Relaxed structures from a DFT study of these cases:
- a Si dangling bond (backed by two Si and one O) with added NH2 near the interface of HfO2/SiO2 on Si(001)
- a Si dangling bond (backed by two Si and one O) near the interface of HfO2/SiO2 on Si(001)

They can include metastable forms and reference structures, such as a clean host or a free molecule. Learned potentials proposed many of the starting structures, and made any amorphous part.

A periodic cell (H5Hf33NO130Si122), relaxed in r2SCAN:
291
Lattice="10.8885 0 0 0 10.8885 0 1.0762 -0.3654 37.9438" pbc="T T T"
O 2.87 2.717 0.109
O 8.303 8.126 0.169
Si 9.463 9.267 0.249
Si 4.038 3.853 0.271
Si 1.598 1.732 0.394
Si 1.984 7.023 0.368
Si 4.112 9.366 0.365
Si 7.205 6.965 0.478
Si 7.53 1.811 0.551
Si 9.197 3.584 0.593
Si 0.232 8.134 1.53
Si 2.829 0.032 1.564
Si 5.679 2.774 1.63
Si 8.482 0.018 1.695
Si 3.021 5.447 1.709
Si 5.623 8.178 1.715
Si 0.111 2.758 1.837
Si 8.313 5.384 1.782
Si 4.267 1.363 2.941
Si 9.78 6.791 2.99
Si 1.531 9.527 2.969
Si 7.027 9.562 3.018
Si 1.563 4.146 3.063
Si 6.927 4.098 3.139
Si 4.341 6.792 3.108
Si 9.786 1.289 3.175
Si 5.627 0.02 4.358
Si 2.933 2.723 4.357
Si 8.351 2.701 4.421
Si 0.214 5.484 4.427
Si 2.911 8.184 4.362
Si 8.397 8.165 4.353
Si 5.643 5.459 4.517
Si 0.259 10.828 4.472
Si 4.284 9.537 5.743
Si 1.607 1.363 5.772
Si 6.979 1.356 5.76
Si 4.251 4.071 5.785
Si 9.733 4.085 5.761
Si 1.57 6.842 5.765
Si 7.055 6.831 5.788
Si 9.734 9.493 5.777
Si 2.952 0.011 7.144
Si 8.361 -0.007 7.097
Si 0.215 2.722 7.116
Si 5.638 2.723 7.122
Si 8.392 5.445 7.148
Si 2.911 5.465 7.117
Si 0.205 8.155 7.147
Si 5.66 8.186 7.122
Si 4.314 1.374 8.51
Si 9.716 1.356 8.462
Si 1.562 4.11 8.478
Si 6.998 4.077 8.484
Si 4.293 6.804 8.478
Si 9.744 6.803 8.524
Si 1.569 9.523 8.486
Si 7.027 9.542 8.49
Si 11.056 -0.025 9.818
Si 8.348 2.703 9.84
Si 2.955 2.78 9.825
Si 2.95 8.175 9.845
Si 5.694 0.02 9.857
Si 5.649 5.442 9.85
Si 11.098 5.439 9.873
Si 8.367 8.173 9.867
Si 1.562 1.376 11.064
Si 9.683 4.08 11.187
Si 1.585 6.817 11.209
Si 6.989 6.812 11.214
Si 4.353 9.532 11.188
Si 7.027 1.355 11.278
Si 4.317 4.101 11.264
Si 9.706 9.533 11.258
Si 2.967 0.083 12.396
Si 11.061 2.653 12.425
Si 2.965 5.512 12.598
Si 8.339 5.458 12.57
Si 5.68 8.18 12.624
Si 11.11 8.171 12.573
Si 8.33 -0.041 12.69
Si 5.678 2.726 12.651
Si 1.529 4.038 13.705
Si 1.668 9.605 13.745
Si 4.279 1.31 13.927
Si 9.786 1.323 13.923
Si 9.734 6.813 13.929
Si 7.013 4.118 14.027
Si 4.253 6.917 14.042
Si 7.002 9.48 14.151
Si 2.624 2.517 15.063
Si 10.94 5.18 15.069
Si 0.559 0.184 15.164
Si 8.73 2.966 15.186
Si 3.278 8.772 15.221
Si 5.094 10.399 15.239
Si 5.849 5.766 15.308
Si 8.241 7.845 15.457
O 1.569 1.39 15.611
O 9.846 4.082 15.678
O 7.061 6.763 15.765
H 0.844 5.807 16.15
O 3.055 3.338 16.399
O 8.18 2.188 16.516
H 5.369 -0.056 16.639
O 11.198 10.249 16.566
O 5.104 5.417 16.716
O 2.49 8.653 16.689
O 8.911 8.105 16.945
Si 1.284 9.364 17.538
Si 2.59 3.389 17.948
O 6.476 3.564 17.878
Si 7.857 2.728 18.006
O 10.027 5.92 17.979
O 1.066 3.984 18.072
Si 5.31 4.659 18.118
Si 9.785 7.511 18.188
O 11.225 8.249 18.226
O 9.222 3.48 18.502
O 2.68 1.903 18.555
O 3.825 4.217 18.633
Si 10.5 4.505 18.639
O 1.964 10.266 18.698
O 7.438 1.521 18.971
O 5.944 5.584 19.288
Si 2.07 0.772 19.519
O 9.003 7.75 19.62
O 0.57 1.298 19.884
O 6.668 10.088 19.98
O 10.726 4.763 20.209
Si 7.533 0.562 20.253
O 9.131 0.277 20.428
Si 6.388 5.204 20.801
O 2.936 0.601 20.868
Si 10.392 1.053 21.047
O 7.833 4.549 21.074
Si 9.201 8.008 21.214
Hf 6 8.818 21.31
O 5.287 4.172 21.433
O 6.384 6.679 21.501
O 7.083 1.225 21.647
O 10.371 8.971 21.572
O 3.256 5.776 21.656
Hf 9.721 4.484 21.819
O 10.033 2.437 21.891
O 4.147 8.251 21.872
O 7.862 8.588 22.046
O 9.327 6.599 22.071
O 1.55 7.713 22.145
O 2.853 3.162 22.163
Si 3.891 4.384 22.187
O 11.043 0.299 22.329
Si 3.015 7.204 22.362
O 5.393 10.298 22.573
Hf 3.151 1.053 22.781
O 11.294 4.833 23.137
Hf 0.694 9.252 23.114
Hf 7.586 6.656 23.323
O 2.585 9.975 23.281
Hf 6.581 0.868 23.533
O 4.906 1.978 23.578
O 1.592 1.831 23.726
O 3.842 4.62 23.844
O 6.472 5.029 23.811
Hf 10.437 1.559 23.95
O 8.862 4.885 23.942
O 8.411 2.003 24.001
O 3.348 7.228 24.038
O 5.882 7.637 24.027
Hf 4.438 9.214 24.12
Hf 1.847 3.846 24.165
Hf 10.432 6.053 24.724
O 11.463 7.849 24.652
O 10.636 10.621 24.726
O 8.731 7.473 24.778
O 6.221 10.166 24.889
O 3.718 0.355 25.049
Hf 7.505 3.627 25.004
Hf 5.042 5.945 24.975
O 11.002 3.092 25.25
O 6.583 1.691 25.541
O 1.381 5.5 25.457
Hf 4.544 2.219 25.713
O 2.719 3.03 25.891
O 5.59 4.032 25.923
Hf 2.157 7.337 26
O 3.718 8.791 26.022
O 6.701 6.294 26.314
O 3.761 6.044 26.498
O 8.604 9.791 26.514
O 9.792 6.016 26.598
Hf 6.819 -0.226 26.753
O 1.458 0.794 26.841
Hf 8.3 7.608 26.774
Hf 10.523 10.439 26.78
O 7.998 3.778 26.896
O 1.284 9.14 26.859
Hf 3.023 10.493 26.895
O 9.927 1.472 27.026
Hf 0.942 2.734 27.148
O 4.693 0.909 27.345
O 6.498 8.836 27.553
Hf 6.511 4.937 27.883
O 9.977 7.968 28.007
O 1.944 6.921 28.06
O 7.269 1.153 28.185
O 10.393 3.935 28.191
O 2.244 3.812 28.309
Hf 8.879 2.517 28.366
O 4.908 3.687 28.446
Hf 3.381 5.493 28.482
O 8.026 6.194 28.537
Hf 9.959 5.877 28.738
O 5.226 6.409 28.839
O 2.778 9.736 28.857
O 10.623 10.355 28.865
Hf 0.838 8.534 28.966
Hf 5.6 1.898 29.196
O 0.931 1.888 29.336
O 7.302 3.492 29.394
Hf 5.767 8.348 29.386
O 5.41 10.504 29.652
O 3.732 1.525 29.89
O 11.071 6.962 30.102
Hf 2.363 2.992 30.189
O 9.284 1.905 30.262
O 2.911 5.135 30.369
O 7.383 8.225 30.363
Hf 3.606 10.379 30.514
Hf 10.904 0.514 30.572
O 9.54 4.693 30.72
O 4.41 8.493 30.891
O 0.931 9.386 30.874
O 5.855 2.522 31.229
Hf 7.932 3.27 31.381
O 1.946 0.881 31.594
O 1.06 3.714 31.636
Si 10.583 4.533 31.935
Si 7.715 8.425 31.932
O 3.508 3.404 32.061
O 7.071 4.951 32.062
Hf 11.17 7.894 32.129
O 9.178 7.866 32.192
O 9.886 0.113 32.264
O 2.4 7.238 32.251
O 7.466 9.973 32.308
Hf 2.52 5.21 32.447
Si 4.834 2.618 32.503
O 7.814 1.731 32.613
O 11.241 5.841 32.603
O 3.207 9.859 32.695
O 6.507 7.611 32.753
Si 8.413 0.271 32.906
O 4.26 1.137 32.877
O 4.725 5.967 32.939
Si 2.745 0.498 32.983
O 9.765 3.623 33.041
Hf 4.054 7.977 32.969
Si 6.376 5.959 33.082
O 5.447 3.33 33.838
O 11.192 8.738 33.924
O 1.92 0.802 34.301
O 2.426 5.207 34.408
O 8.268 0.102 34.534
O 7.187 5.848 34.495
Si 9.991 3.48 34.7
O 3.394 7.623 34.812
O 11.507 2.909 35.05
O 8.776 2.571 35.217
O 9.238 7.5 35.235
O 3.487 2.554 35.315
O 9.655 4.955 35.254
Si 1.951 1.979 35.427
Si 5.111 2.822 35.366
Si 2.423 6.456 35.434
Si 10.746 8.154 35.352
Si 7.831 1.292 35.535
O 6.204 1.591 35.522
Si 8.484 6.079 35.458
O 11.802 6.985 35.717
H 5.707 -0.349 36.555
O 5.435 3.823 36.611
O 10.802 9.232 36.597
H 6.879 9.365 36.656
O 1.854 1.288 36.889
O 2.843 5.879 36.896
N 5.943 9.629 36.921
O 8.209 0.83 37.023
O 7.868 5.991 36.958
H 10.747 3.638 37.201
O 4.08 7.863 37.912

A periodic cell (H5Hf33NO130Si122), relaxed in r2SCAN:
291
Lattice="10.8885 0 0 0 10.8885 0 1.0762 -0.3654 37.9438" pbc="T T T"
O 2.867 2.708 0.117
O 8.299 8.118 0.177
Si 4.034 3.845 0.279
Si 9.459 9.258 0.256
Si 1.595 1.723 0.4
Si 1.981 7.016 0.375
Si 4.108 9.358 0.375
Si 7.202 6.956 0.485
Si 7.526 1.802 0.558
Si 9.193 3.575 0.599
Si 0.228 8.125 1.537
Si 2.825 0.024 1.573
Si 5.675 2.764 1.637
Si 8.478 0.008 1.702
Si 3.018 5.438 1.716
Si 5.62 8.168 1.723
Si 0.107 2.749 1.844
Si 8.31 5.375 1.789
Si 4.264 1.354 2.949
Si 9.777 6.782 2.997
Si 1.528 9.517 2.976
Si 7.023 9.552 3.025
Si 1.559 4.136 3.07
Si 6.925 4.089 3.145
Si 4.338 6.782 3.117
Si 9.783 1.279 3.182
Si 5.624 0.01 4.365
Si 2.93 2.714 4.365
Si 8.348 2.692 4.428
Si 0.211 5.474 4.434
Si 2.909 8.174 4.369
Si 8.394 8.155 4.36
Si 5.641 5.448 4.524
Si 0.257 10.818 4.479
Si 4.281 9.527 5.75
Si 6.976 1.346 5.767
Si 1.604 1.354 5.779
Si 4.248 4.061 5.792
Si 9.73 4.076 5.768
Si 1.567 6.832 5.772
Si 7.052 6.821 5.795
Si 9.731 9.484 5.784
Si 8.358 -0.017 7.103
Si 0.212 2.712 7.123
Si 5.635 2.713 7.129
Si 2.908 5.456 7.125
Si 5.657 8.177 7.129
Si 2.949 0.001 7.151
Si 8.389 5.435 7.155
Si 11.09 8.145 7.154
Si 9.713 1.346 8.469
Si 4.312 1.364 8.517
Si 1.559 4.101 8.485
Si 6.996 4.067 8.491
Si 4.291 6.794 8.485
Si 9.741 6.793 8.531
Si 1.566 9.513 8.493
Si 7.024 9.532 8.496
Si 11.054 -0.035 9.825
Si 8.345 2.693 9.847
Si 2.953 2.77 9.832
Si 5.691 0.011 9.864
Si 5.646 5.432 9.857
Si 11.095 5.429 9.88
Si 2.947 8.165 9.852
Si 8.365 8.164 9.873
Si 1.559 1.367 11.071
Si 9.681 4.071 11.194
Si 1.582 6.807 11.216
Si 6.986 6.802 11.221
Si 4.35 9.523 11.195
Si 7.024 1.346 11.284
Si 4.314 4.092 11.27
Si 9.703 9.523 11.265
Si 2.964 0.073 12.403
Si 11.059 2.643 12.432
Si 8.337 5.448 12.577
Si 2.963 5.502 12.605
Si 5.677 8.17 12.631
Si 11.108 8.162 12.58
Si 8.328 -0.051 12.696
Si 5.676 2.716 12.658
Si 1.526 4.029 13.711
Si 1.666 9.596 13.751
Si 4.277 1.3 13.934
Si 9.783 1.313 13.93
Si 9.731 6.804 13.935
Si 7.01 4.109 14.033
Si 4.25 6.908 14.049
Si 6.999 9.471 14.157
Si 2.622 2.508 15.069
Si 10.937 5.171 15.076
Si 0.556 0.175 15.17
Si 8.727 2.957 15.193
Si 3.276 8.763 15.228
Si 5.092 10.389 15.245
Si 5.847 5.757 15.314
Si 8.239 7.836 15.463
O 1.567 1.381 15.618
O 9.844 4.073 15.684
O 7.058 6.754 15.772
H 0.842 5.798 16.157
O 3.052 3.33 16.405
O 8.178 2.179 16.523
H 5.367 -0.065 16.646
O 11.196 10.24 16.572
O 5.101 5.409 16.722
O 2.488 8.644 16.696
O 8.908 8.096 16.951
Si 1.282 9.356 17.544
O 6.474 3.557 17.885
Si 7.855 2.72 18.013
Si 2.587 3.381 17.954
O 10.024 5.912 17.986
O 1.063 3.976 18.078
Si 5.308 4.65 18.125
Si 9.782 7.503 18.194
O 11.222 8.24 18.233
O 9.22 3.472 18.508
O 2.678 1.894 18.561
O 3.822 4.208 18.639
Si 10.497 4.497 18.645
O 1.96 10.258 18.704
O 7.435 1.513 18.978
O 5.942 5.577 19.294
Si 2.067 0.764 19.525
O 9 7.742 19.627
O 0.567 1.29 19.89
O 6.665 10.08 19.987
O 10.724 4.755 20.216
Si 7.531 0.554 20.26
O 9.128 0.269 20.434
Si 6.385 5.197 20.807
O 2.933 0.594 20.875
Si 10.389 1.045 21.053
O 7.83 4.542 21.08
Si 9.198 8 21.22
Hf 5.997 8.81 21.317
O 5.284 4.164 21.44
O 6.381 6.671 21.508
O 10.369 8.964 21.578
O 7.081 1.218 21.654
O 3.254 5.769 21.663
Hf 9.719 4.477 21.825
O 10.03 2.429 21.898
O 4.144 8.244 21.878
O 9.324 6.592 22.078
O 7.859 8.58 22.052
O 2.85 3.154 22.169
Si 3.888 4.376 22.194
O 1.547 7.705 22.151
O 11.04 0.291 22.335
Si 3.012 7.196 22.368
O 5.39 10.29 22.579
Hf 3.149 1.046 22.787
O 11.291 4.825 23.144
Hf 0.691 9.245 23.12
Hf 7.583 6.649 23.329
O 2.582 9.967 23.287
Hf 6.578 0.86 23.54
O 4.903 1.971 23.584
O 1.589 1.823 23.733
O 6.469 5.022 23.818
O 3.839 4.613 23.851
O 8.859 4.877 23.949
Hf 10.434 1.552 23.956
O 8.408 1.995 24.007
O 3.346 7.22 24.044
O 5.879 7.63 24.033
Hf 4.436 9.207 24.126
Hf 1.844 3.839 24.172
Hf 10.429 6.045 24.73
O 11.46 7.842 24.658
O 10.634 10.614 24.732
O 8.728 7.466 24.784
O 6.218 10.158 24.895
Hf 7.503 3.62 25.01
Hf 5.04 5.938 24.981
O 3.716 0.348 25.056
O 10.999 3.084 25.257
O 6.581 1.684 25.547
O 1.379 5.493 25.463
Hf 4.542 2.212 25.72
O 2.716 3.022 25.898
O 5.587 4.025 25.929
Hf 2.154 7.329 26.006
O 3.715 8.784 26.029
O 6.698 6.287 26.321
O 3.759 6.037 26.504
O 8.601 9.784 26.52
O 9.789 6.009 26.605
Hf 6.817 -0.233 26.76
O 1.455 0.787 26.848
Hf 8.297 7.601 26.78
Hf 10.521 10.432 26.786
O 7.995 3.771 26.903
O 1.281 9.133 26.865
Hf 3.02 10.486 26.902
O 9.924 1.464 27.032
Hf 0.939 2.727 27.155
O 4.69 0.902 27.351
O 6.495 8.829 27.56
Hf 6.509 4.93 27.889
O 9.974 7.961 28.013
O 1.941 6.914 28.066
O 7.266 1.146 28.192
O 10.39 3.927 28.197
O 2.242 3.805 28.316
Hf 8.876 2.51 28.373
O 4.905 3.68 28.453
Hf 3.379 5.486 28.488
O 8.024 6.187 28.544
Hf 9.957 5.87 28.744
O 5.224 6.402 28.845
O 2.775 9.728 28.863
O 10.621 10.347 28.872
Hf 0.836 8.527 28.973
Hf 5.597 1.891 29.203
O 0.929 1.881 29.343
O 7.299 3.485 29.4
Hf 5.764 8.341 29.393
O 5.408 10.497 29.659
O 3.729 1.518 29.897
O 11.068 6.955 30.109
Hf 2.361 2.985 30.196
O 9.282 1.898 30.268
O 2.908 5.128 30.376
O 7.38 8.217 30.371
Hf 3.603 10.371 30.52
Hf 10.902 0.507 30.578
O 9.538 4.686 30.727
O 4.407 8.486 30.898
O 0.928 9.379 30.881
O 5.853 2.515 31.236
Hf 7.93 3.264 31.387
O 1.945 0.873 31.601
O 1.057 3.707 31.642
Si 10.581 4.526 31.942
Si 7.712 8.418 31.939
O 3.506 3.397 32.068
O 7.069 4.944 32.068
Hf 11.168 7.887 32.136
O 9.175 7.859 32.199
O 9.883 0.106 32.27
O 2.397 7.231 32.259
O 7.463 9.966 32.315
Si 4.832 2.611 32.51
Hf 2.518 5.203 32.453
O 7.811 1.724 32.62
O 11.239 5.834 32.61
O 3.205 9.852 32.702
O 6.505 7.604 32.76
Si 8.411 0.264 32.912
O 4.258 1.13 32.884
O 4.723 5.96 32.946
Si 2.743 0.491 32.989
O 9.763 3.617 33.047
Hf 4.052 7.971 32.977
Si 6.373 5.952 33.089
O 5.445 3.323 33.845
O 11.189 8.731 33.931
O 1.917 0.795 34.307
O 2.424 5.2 34.415
O 8.266 0.095 34.54
O 7.185 5.84 34.501
Si 9.989 3.473 34.707
O 3.392 7.615 34.819
O 11.505 2.902 35.056
O 8.775 2.563 35.225
O 9.235 7.492 35.242
O 3.485 2.547 35.322
O 9.653 4.947 35.261
Si 1.949 1.972 35.434
Si 5.109 2.816 35.373
Si 2.42 6.449 35.441
Si 10.744 8.146 35.359
Si 7.829 1.285 35.541
O 6.202 1.584 35.53
Si 8.481 6.072 35.464
O 11.8 6.978 35.724
H 5.714 -0.348 36.578
O 5.432 3.816 36.619
O 10.799 9.225 36.604
H 6.877 9.359 36.669
O 1.851 1.281 36.895
O 2.84 5.871 36.903
N 5.94 9.623 36.931
O 8.207 0.822 37.03
O 7.865 5.983 36.964
H 10.744 3.628 37.208
O 4.076 7.856 37.919

A periodic cell (H5Hf33NO130Si122), relaxed in HSE06:
291
Lattice="10.8885 0 0 0 10.8885 0 1.0762 -0.3654 37.9438" pbc="T T T"
O 2.989 8.23 0.016
O 2.868 2.702 0.15
O 8.303 8.115 0.211
Si 4.033 3.837 0.3
Si 9.461 9.254 0.276
Si 1.598 1.717 0.423
Si 1.978 7.017 0.391
Si 4.103 9.362 0.396
Si 7.202 6.958 0.506
Si 7.523 1.801 0.588
Si 9.186 3.57 0.636
Si 2.826 0.026 1.599
Si 0.227 8.124 1.557
Si 8.477 0.003 1.718
Si 5.672 2.764 1.662
Si 3.014 5.435 1.728
Si 5.617 8.17 1.737
Si 8.306 5.375 1.812
Si 0.107 2.744 1.862
Si 4.262 1.355 2.969
Si 9.775 6.782 3.012
Si 1.526 9.516 2.992
Si 7.021 9.551 3.039
Si 1.557 4.136 3.082
Si 4.335 6.78 3.126
Si 9.781 1.275 3.194
Si 6.92 4.09 3.163
Si 5.623 0.01 4.375
Si 2.927 2.716 4.376
Si 8.347 2.691 4.434
Si 0.209 5.473 4.443
Si 2.908 8.173 4.377
Si 8.392 8.155 4.37
Si 5.636 5.45 4.536
Si 0.255 10.817 4.491
Si 6.975 1.347 5.772
Si 1.602 1.355 5.785
Si 4.245 4.062 5.8
Si 9.727 4.075 5.772
Si 1.565 6.832 5.777
Si 7.05 6.822 5.802
Si 4.279 9.527 5.755
Si 9.729 9.483 5.791
Si 8.357 -0.015 7.104
Si 0.21 2.713 7.125
Si 5.633 2.713 7.13
Si 2.905 5.458 7.127
Si 5.655 8.178 7.13
Si 2.948 0.002 7.152
Si 8.387 5.436 7.156
Si 11.089 8.145 7.155
Si 9.711 1.348 8.466
Si 4.31 1.365 8.515
Si 1.556 4.102 8.482
Si 6.994 4.068 8.488
Si 4.288 6.796 8.483
Si 9.739 6.794 8.528
Si 1.565 9.515 8.489
Si 7.023 9.535 8.493
Si 11.052 -0.033 9.816
Si 8.343 2.695 9.841
Si 2.951 2.773 9.824
Si 5.643 5.433 9.848
Si 2.947 8.169 9.846
Si 5.69 0.013 9.858
Si 11.095 5.431 9.874
Si 8.363 8.165 9.865
Si 1.557 1.368 11.058
Si 9.679 4.074 11.183
Si 1.581 6.81 11.205
Si 6.983 6.805 11.207
Si 4.35 9.524 11.186
Si 7.022 1.348 11.275
Si 4.312 4.095 11.259
Si 9.702 9.526 11.252
Si 2.964 0.077 12.386
Si 11.056 2.644 12.416
Si 5.672 2.72 12.642
Si 2.964 5.508 12.59
Si 8.335 5.454 12.557
Si 5.677 8.171 12.617
Si 11.106 8.165 12.562
Si 8.326 -0.05 12.681
Si 1.526 4.033 13.688
Si 1.666 9.598 13.729
Si 4.275 1.304 13.915
Si 9.78 1.315 13.911
Si 9.726 6.808 13.913
Si 7.008 4.115 14.009
Si 4.253 6.912 14.036
Si 7 9.469 14.137
Si 2.619 2.513 15.047
Si 10.93 5.172 15.045
Si 0.557 0.179 15.143
Si 8.72 2.96 15.167
Si 3.279 8.77 15.201
Si 5.094 10.391 15.214
Si 5.853 5.76 15.298
Si 8.24 7.839 15.448
O 1.562 1.387 15.58
O 9.835 4.076 15.643
O 7.061 6.76 15.747
H 0.826 5.792 16.133
O 3.037 3.33 16.387
O 8.17 2.193 16.5
O 11.207 10.25 16.547
H 5.37 -0.07 16.616
O 5.121 5.402 16.708
O 2.498 8.662 16.673
O 8.911 8.096 16.935
Si 1.292 9.37 17.519
Si 2.58 3.391 17.936
O 6.47 3.546 17.887
Si 7.86 2.724 17.994
O 10.039 5.929 17.982
O 1.064 3.996 18.069
Si 5.311 4.646 18.112
Si 9.793 7.518 18.179
O 11.23 8.256 18.203
O 9.218 3.492 18.474
O 2.658 1.91 18.551
O 3.822 4.211 18.611
Si 10.497 4.509 18.633
O 1.966 10.271 18.681
O 7.465 1.514 18.962
O 5.939 5.568 19.287
Si 2.06 0.772 19.509
O 9.025 7.765 19.616
O 11.446 1.276 19.883
O 6.661 10.093 19.974
O 10.706 4.744 20.206
Si 7.529 0.562 20.25
O 9.122 0.27 20.449
Si 6.375 5.2 20.804
O 2.927 0.613 20.857
Si 10.387 1.045 21.053
O 7.815 4.549 21.091
Si 9.199 8.002 21.214
Hf 5.994 8.814 21.297
O 5.27 4.179 21.441
O 6.368 6.675 21.498
O 7.068 1.227 21.638
O 10.356 8.961 21.612
O 3.245 5.786 21.673
Hf 9.709 4.481 21.821
O 10.031 2.43 21.894
O 4.149 8.254 21.88
O 7.851 8.571 22.029
O 9.314 6.59 22.061
O 2.845 3.175 22.175
Si 3.881 4.395 22.199
O 1.555 7.729 22.154
O 11.041 0.298 22.334
Si 3.015 7.215 22.374
O 5.415 10.278 22.579
Hf 3.131 1.062 22.769
O 11.272 4.825 23.148
Hf 0.697 9.259 23.129
Hf 7.575 6.654 23.32
O 2.594 9.986 23.281
Hf 6.576 0.869 23.526
O 4.885 1.956 23.573
O 1.582 1.843 23.721
O 6.467 5.032 23.829
Hf 10.434 1.567 23.949
O 3.836 4.626 23.853
O 8.851 4.888 23.944
O 8.403 2.007 24.004
O 3.347 7.237 24.046
O 5.878 7.63 24.042
Hf 4.442 9.219 24.128
Hf 1.839 3.853 24.177
Hf 10.421 6.057 24.727
O 11.458 7.853 24.662
O 10.639 10.637 24.736
O 8.722 7.46 24.779
O 6.218 10.177 24.897
Hf 7.496 3.631 25.017
Hf 5.04 5.942 24.992
O 3.711 0.352 25.073
O 11.002 3.085 25.261
O 6.571 1.701 25.527
O 1.371 5.508 25.454
Hf 4.534 2.21 25.707
O 2.711 3.03 25.893
O 5.581 4.031 25.935
Hf 2.153 7.339 26.011
O 3.707 8.795 26.027
O 6.694 6.294 26.333
O 3.751 6.049 26.51
O 8.609 9.789 26.521
O 9.784 6.021 26.604
Hf 6.827 -0.223 26.757
Hf 8.3 7.602 26.781
Hf 10.528 10.45 26.79
O 1.459 0.795 26.863
O 7.983 3.777 26.913
O 1.282 9.143 26.875
Hf 3.021 10.491 26.915
O 9.931 1.478 27.049
Hf 0.938 2.733 27.162
O 4.691 0.923 27.352
O 6.507 8.849 27.57
Hf 6.51 4.942 27.9
O 9.976 7.956 28.019
O 1.938 6.921 28.067
O 7.261 1.162 28.184
O 10.387 3.937 28.202
O 2.243 3.808 28.322
Hf 8.873 2.522 28.381
O 4.909 3.704 28.476
Hf 3.379 5.493 28.494
O 8.026 6.197 28.547
Hf 9.959 5.883 28.745
O 5.217 6.423 28.849
O 2.778 9.733 28.878
O 10.625 10.349 28.872
Hf 0.834 8.533 28.977
Hf 5.595 1.902 29.206
O 0.928 1.891 29.363
O 7.299 3.489 29.413
Hf 5.771 8.359 29.401
O 5.404 10.508 29.656
O 3.732 1.528 29.907
O 11.066 6.962 30.113
Hf 2.363 2.995 30.205
O 9.271 1.894 30.269
O 2.9 5.129 30.378
O 7.381 8.242 30.387
Hf 3.608 10.385 30.531
Hf 10.897 0.509 30.582
O 9.547 4.671 30.756
O 4.423 8.509 30.913
O 0.913 9.381 30.885
O 5.86 2.512 31.251
Hf 7.932 3.265 31.4
O 1.947 0.868 31.61
O 1.073 3.711 31.662
Si 10.594 4.521 31.966
Si 7.723 8.43 31.951
O 3.521 3.412 32.067
O 7.078 4.941 32.097
Hf 11.171 7.888 32.145
O 9.183 7.869 32.2
O 9.889 0.118 32.28
O 2.411 7.238 32.266
O 7.477 9.972 32.342
Si 4.834 2.615 32.519
Hf 2.528 5.212 32.461
O 7.828 1.731 32.635
O 11.254 5.837 32.61
O 3.213 9.861 32.712
O 6.524 7.609 32.772
Si 8.424 0.273 32.931
O 4.251 1.139 32.887
Si 2.742 0.494 32.999
O 4.743 5.977 32.962
Hf 4.062 7.978 32.986
O 9.795 3.62 33.083
Si 6.391 5.961 33.107
O 5.437 3.315 33.862
O 11.185 8.723 33.945
O 1.921 0.802 34.317
O 2.438 5.219 34.421
O 7.198 5.853 34.519
O 8.281 0.105 34.557
Si 10.008 3.472 34.739
O 3.407 7.628 34.828
O 11.519 2.901 35.098
O 8.795 2.56 35.246
O 3.494 2.531 35.347
O 9.656 4.942 35.294
O 9.251 7.484 35.267
Si 5.114 2.805 35.39
Si 2.439 6.463 35.449
Si 10.754 8.145 35.377
O 6.217 1.585 35.538
Si 1.959 1.962 35.459
Si 8.491 6.072 35.489
Si 7.843 1.29 35.562
O 11.82 6.988 35.736
O 5.433 3.797 36.641
O 10.803 9.215 36.627
H 6.831 9.319 36.642
H 5.692 10.53 36.579
O 1.867 1.263 36.915
O 2.854 5.888 36.912
O 7.868 5.991 36.984
N 5.925 9.627 36.954
O 8.209 0.839 37.053
H 10.724 3.617 37.239
